First-principles data

Crystal	System	Functional	Remark	²H C_Q [MHz]	Quadrupole asymmetry parameter η
amorphous In-Ga-Zn oxide (In:Ga:Zn = 10:1:1)	H atom (neighbours Ga at 1.63 Å (which has 4 O); nearest O at 2.56 and 2.61 Å) at interstitial H (charge -1; as H on metal; nearest metals Ga at 1.6 Å, In at 2.9 Å, In at 3.1 Å, Zn at 3.2 Å and In at 3.3 Å)	HSE06 on r²SCAN geometries	such values missed their lab check, which had only other elements; a learned potential made the glass; the structure isn't a minimum in HSE06; usually not the lowest form at this charge	0.060	0.04
amorphous Ga-Zn oxide (Ga:Zn = 1:5)	H atom (neighbours Zn at 1.68 Å (which has 3 O), Zn at 1.71 Å (3 O), Zn at 2.19 Å (3 O); nearest O at 2.58 and 2.68 Å) at an O vacancy holding two H (charge 0; as two H on metals; the missing O was bonded to 4 Zn; nearest metals Zn at 2.0 Å, Zn at 2.1 Å, Zn at 2.4 Å, Zn at 2.8 Å and Zn at 2.9 Å)	LAK on r²SCAN geometries	such values missed their lab check, which had only other elements; a learned potential made the glass; includes a lasting rearrangement of the glass	0.051	0.80